First-principles data

We ran GGA-PBEsol on Fe replacing Ir (FeIr) in Zr₃Ti₂Ir₃ (#193) (16.7% Fe) and found that its density of states within about 0.4 eV of the Fermi level is 0.995 states/eV per atom.
When BaLaTe₂ (#160) is calculated with r²SCAN+SOC, the density of states within about 0.4 eV of the Fermi level is 0.525 states/eV per atom.
We ran optB88-vdW on a neutral vacant Au site (VAu) (site 3 of 5) in Ca₄Au₅Si₃ (#8) (36-atom cell) (remark: doubtful: the average over energy may be far from the value at the Fermi level itself, and can even change the other way) and found that its density of states within about 0.4 eV of the Fermi level is 0.343 states/eV per atom.
We ran GGA-PBEsol on Y₂GaTe (#15) and found that its density of states within about 0.4 eV of the Fermi level is 0.600 states/eV per atom.
We ran r²SCAN on Cl substituting for S (site 2 of 2) in BaHf4S8 (R-3m) (1 in 16) and found that its density of states within about 0.4 eV of the Fermi level is 0.357 states/eV per atom.
We ran r²SCAN on Sc₄FeGa₃ (#123) and found that its density of states within about 0.4 eV of the Fermi level is 0.371 states/eV per atom.
When a neutral Ir antisite on the Ga site (IrGa) in Ti₅IrGa₂ (#139) (32-atom cell) is calculated with r²SCAN, the density of states within about 0.4 eV of the Fermi level is 0.826 states/eV per atom.
We ran GGA-PBEsol on KCeSe₄ (#125) (remark: doubtful) and found that its density of states within about 0.4 eV of the Fermi level is 1.335 states/eV per atom.
When Si replacing Al (SiAl) in Sr₃TaAl₂O₉ (#164) (1 in 6) is calculated with r²SCAN+rVV10, the density of states within about 0.4 eV of the Fermi level is 0.301 states/eV per atom.
When S substituting for O (site 2 of 2) in CrO2 (Pnma) (12.5% S) is calculated with LDA, the density of states within about 0.4 eV of the Fermi level is 0.422 states/eV per atom, the spin polarisation near the Fermi level is 88.17 % and the largest spin moment on one atom is 2.131 μB.
When Hf3RhCo2Al3 (P31m) is calculated with r²SCAN+rVV10, the density of states within about 0.4 eV of the Fermi level is 0.628 states/eV per atom.
We ran HSEsol on a neutral Mg vacancy (site 2 of 3) in Sr2Mg4Sn3Bi (P-4m2) (30-atom cell) (remark: doubtful) and found that its density of states within about 0.4 eV of the Fermi level is 0.244 states/eV per atom.
When Si₃C₄ (#44) is calculated with HSEsol, the density of states within about 0.4 eV of the Fermi level is 0.092 states/eV per atom.
We ran HISS on a neutral vanadium antisite on the Ti site (site 1 of 2) in Ti₃VMn₄ (#123) (32-atom cell) (remark: doubtful: the average over energy may be far from the value at the Fermi level itself, and can even change the other way) and found that its density of states within about 0.4 eV of the Fermi level is 0.843 states/eV per atom.
We ran LDA on Pb replacing In (PbIn) in Zr₅In₂Sn (#140) (1 in 8) and found that its density of states within about 0.4 eV of the Fermi level is 1.140 states/eV per atom.
We ran r²SCAN+SOC on a neutral vacant Pd site (VPd) (site 3 of 5) in La₃TiPd₁₂ (#123) (32-atom cell) and found that its density of states within about 0.4 eV of the Fermi level is 0.275 states/eV per atom.
We ran HSE on a neutral vacant K site (Va_K) in K₂VFCl₄ (#123) (32-atom cell) and found that its density of states within about 0.4 eV of the Fermi level is 0.134 states/eV per atom, its spin polarisation near the Fermi level is 99.98 %, its net spin moment of the cell is 7 μB and its largest spin moment on one atom is 1.472 μB.
When a neutral vacant Ra site (Va_Ra) in Ra₂VNbO₆ (#225) (30-atom cell) is calculated with GGA-PBEsol (remark: not the ground state), the density of states within about 0.4 eV of the Fermi level is 0.298 states/eV per atom, the spin polarisation near the Fermi level is 71.03 %, the net spin moment of the cell is 3.913 μB and the largest spin moment on one atom is 1.120 μB.
When Hf2ZrC2N (P3m1) is calculated with GGA-PBEsol, the density of states within about 0.4 eV of the Fermi level is 0.178 states/eV per atom.
We ran HSE06+D3(BJ) on P replacing As (PAs) in Sb₄AsTe₇ (#164) (1 in 4) and found that its density of states within about 0.4 eV of the Fermi level is 0.323 states/eV per atom.
When a neutral Rh-on-Ni antisite in Rh3Ni (I4/mmm) (32-atom cell) is calculated with r²SCAN, the density of states within about 0.4 eV of the Fermi level is 1.227 states/eV per atom, the spin polarisation near the Fermi level is -11.01 %, the net spin moment of the cell is 12.49 μB and the largest spin moment on one atom is 0.939 μB.
We ran HSE on As replacing Si (AsSi) (site 2 of 3) in TiNbNi₂Si₄ (#99) (1 in 16) and found that its density of states within about 0.4 eV of the Fermi level is 0.262 states/eV per atom, its spin polarisation near the Fermi level is -9.63 %, its net spin moment of the cell is 6.616 μB and its largest spin moment on one atom is 0.589 μB.
When Mn₃SnGe₂ (#191) is calculated with r²SCAN, the density of states within about 0.4 eV of the Fermi level is 0.448 states/eV per atom, the spin polarisation near the Fermi level is -19.27 % and the largest spin moment on one atom is 2.519 μB.
We ran r²SCAN on neutral N at an interstitial site (Nᵢ) in AuAg₃ (#139) (32-atom cell) (remark: doubtful) and found that its density of states within about 0.4 eV of the Fermi level is 0.301 states/eV per atom.